amorphous SiO$_{2}$ with 4.1 OH/nm², band of the antisymmetric C-H stretch of CH3 bonded to C (4 modes per cell) at the reacting site before the step O-H* + (O)2Hf(NEtMe)2* → (O)3Hf(NEtMe)* + HNEtMe (earlier: Hf(NEtMe)4 binds at O-H and loses NEtMe as HNEtMe, then the grafted group loses NEtMe as HNEtMe to another O-H), cell area 1.5 nm² by PBEsol (remark: not checked against measurements; one small patch, and a learned potential made the glass) -> infrared intensity I$_{⊥}$ (per cell, field perpendicular to the surface plane) 3.8 km/mol